We ran PET-OMAD-S (machine-learned potential) on W2SO5 (No. 99) (remark: doubtful: the cell and its end members may not have kept one structure) and found that its excess enthalpy over a mechanical mixture of P4/nmm WO3 and P4/nmm WS3 is 36.89 meV/atom.